tetragonal HfAg<sub>2</sub>Au (I4/mmm) by DFT-r2SCAN (remark: without LO-TO splitting) => ω<sub>max</sub>(Γ) 164 cm-1
trigonal Ga<sub>4</sub>B<sub>2</sub>As<sub>3</sub>Sb<sub>3</sub> (P3m1), (0001) biaxial strain, ε = +1% by MACE-MPA-0 (machine-learned potential) (remark: without LO-TO splitting) => ω<sub>max</sub>(Γ) 445 cm-1
tetragonal TiZn<sub>2</sub>Si (P4/mmm), (001) biaxial strain, ε = +1% by HSEsol (remark: without LO-TO splitting) => ω<sub>max</sub>(Γ) 331 cm-1
IrPt (Pmma), on the lattice of CoPt by DFT-PBEsol (remark: without LO-TO splitting) => ω<sub>max</sub>(Γ) 272 cm-1